Calculated properties

Q: What does transition-state theory on rev-vdW-DF2//r2SCAN+rVV10 give for the etch step Br2(g) → Br (on 1 In) + Br (on 1 P) (Br2 breaking its Br-Br bond) on bare InP(110) (1.47 nm² cell) (remark: not checked against measurements; the saddle may be that of another motion)?
A: The lg(k/s⁻¹) at 25 °C, reactant already adsorbed is 10.6, the lg(k/s⁻¹) at 250 °C, reactant already adsorbed is 11.3 and the lg(k/s⁻¹) at 600 °C, reactant already adsorbed is 11.7.

Task: estimate the optB88-vdW//rev-vdW-DF2 result for the reaction Al(CH3)3* → Al(CH3)2* + CH3* on Rh(111) precovered with 9.9 F per nm² (1.01 nm² cell) (remark: the same calculation in rev-vdW-DF2 missed its lab check on clean surfaces' barriers; only an estimate, as no saddle converged; a reactant or product has no intact minimum).
Answer: ETS − E(gas-phase reactant) -4.14 eV and coverage-induced shift of the transition-state energy from its clean-surface value, both relative to the gas phase -1.99 eV

Task: estimate the harmonic transition-state theory on RPBE//rev-vdW-DF2 result for the reaction Ti(N(CH3)2)3(Cp)* → Ti(N(CH3)2)3* + (Cp)* on Si-terminated C49-TiSi2(021) (axes a < c < b) (remark: only an estimate, as no saddle converged).
Answer: log₁₀(k_−1/s⁻¹), reverse step, per site with θ = 1 for each reacting adsorbate, T = 300 °C 2.4 and log10 of the reactive sticking probability at 300 °C -23.0

Task: estimate the r2SCAN-D4//ωB97X-D3(BJ) result for the product-side complex on the gas-phase ligand-exchange pathway from RhCl3 + In(CH3)3 to Rh(CH3)Cl2 + In(CH3)2Cl (total electron spin 0) (remark: not checked against measurements; a ground state's spin is unsure).
Answer: enthalpy relative to the separated reactants at 298 K -311.4 kJ mol⁻¹

Task: estimate the ωB97X-D3(BJ) result for the gas-phase protonolysis TS for SiH3N(CH3)2 + PH3 → CH3N(CH3)SiH2PH2 + H2 (on the singlet potential energy surface).
Answer: H–H bond-forming distance 1.05 angstrom and Mayer bond order (MBO) of the H–H bond being formed 0.37

Q: What does HSE06 ΔSCF on r2SCAN geometries give for the O atom (of those within 4 Å) whose 1s level changes most at an O vacancy (charge 0) in amorphous In-Ga-Zn oxide (In:Ga:Zn = 3:2:1) (remark: not checked against measurements; a learned potential made the glass; some sites may ionize in a larger cell; some sites aren't minima in HSE06; some sites include a lasting rearrangement of the glass)?
A: The avg. ΔBE(O 1s) (7 sites bonded to 1 In + 1 Ga + 1 Zn, vs. mean O BE of the defect-free film) is -0.15 eV.

Task: estimate the RPBE//rev-vdW-DF2 result for the reaction vtms* → Si(CH3)2(CHCH2)* + CH3* on Al/Cu-terminated η2-CuAl(001) (axes b < c < a) (vtms: vinyltrimethylsilane, SiC5H12).
Answer: energy barrier for the surface reaction from the adsorbed initial state 1.78 eV and ETS − E(gas-phase reactant) 1.11 eV

Task: estimate the rev-vdW-DF2 result for the band of the symmetric C-H stretch of CH3 bonded to Si (3 modes per cell) at the reacting site after the step O-H* + SiMe3(NMe2) → O-SiMe3* + HNMe2 on AlN(10-10) with all Al on-top sites singly occupied by OH and all N on-top sites by H (computational cell 0.9 nm² in area) (remark: the product may have lower forms).
Answer: intensity-weighted band center in the harmonic approximation 2925 cm-1